Formula; System; Functional; Remark; Result
AlH(acac) adsorbed on Al/Sc-terminated Al3Sc(111); acac: acetylacetonate; rev-vdW-DF2; -; "shortest bond from adsorbate Al to surface Al 2.63 Å; shortest bond from adsorbate Al to surface Sc 2.76 Å; shortest bond from adsorbate H to surface Sc 2.11 Å; longest C-C bond length within the adsorbate 1.49 Å; Al-O bond length within the adsorbate 1.83 Å; C-O bond length within the adsorbate 1.30 Å"
AlCpI2 adsorbed on Al-terminated θ-CuAl2(001); -; rev-vdW-DF2; an adsorbate has partly split; "shortest bond from adsorbate Al to surface Al 2.58 Å; shortest bond from adsorbate I to surface Al 2.70 Å; longest Al-C bond length within the adsorbate 2.48 Å; longest C-C bond length within the adsorbate 1.44 Å; longest Al-I bond length within the adsorbate 3.12 Å"